Formula  Symmetry  Case  Theory  Result  observed
AlGaWO6  P-31c  -  DFT (PBEsol)  computed smallest direct gap 2.655 eV  -
IrGa2O6  Pnnm  +1% [100] uniaxial strain  DFT (r2SCAN)  volume 10.9 Å³/atom  -
Nb5Ag3  Cmm2  -  hybrid DFT (HSE06)  computed band gap 0.00 eV  -
Ba2HfSe4  I4/mmm  -  DFT (LDA)  computed smallest direct gap 0.561 eV  -
Cs2BaPb2Te4  C2/m  +3.6% shear strain between [001] and [010]  PET-OMat-S (machine-learned potential)  energy relative to the unstrained cell 0.885 meV/atom; shear stress 0.169 GPa  -
In7Te10  R32  at p = 4.5 GPa  CAM-B3LYP  computed smallest direct gap 4.292 eV  -
4H-germanium  -  +4.5% shear deformation between [11-20] and [1-100]  DFT (r2SCAN)  extinction coefficient at 589 nm 1.246; refractive index at 193 nm 1.036; extinction coefficient at 193 nm 2.727  unstrained Ge (diamond, Fd-3m): refractive index = 4 (298 K)
MnAgGa2Te4  I-42m  -  DFT (PBEsol)  formation energy -0.11 eV/atom  -